Compound, Space group, Theory, Heat of formation [eV/atom]
AlCd4Ir4B, "C2/m, No. 12", PET-OMAD-S (machine-learned potential), -0.12
V3TiC2P2, "P3m1, No. 156", r²SCAN, -0.91
In3As2N, I-4m2, LDA, -0.04
Ni2Co2ScMg, "Imm2, No. 44", PET-OMat-S (machine-learned potential), -0.30
InTlFr2Br6, "Fm-3m, No. 225", r2SCAN+SOC, -1.54
V3MoC4, "Pmm2, No. 25", HSE06, 0.14
monoclinic indium digermanate, -, r²SCAN, -1.84
Zn2Ag3Ta, "P4/mmm, No. 123", HSE06, 0.11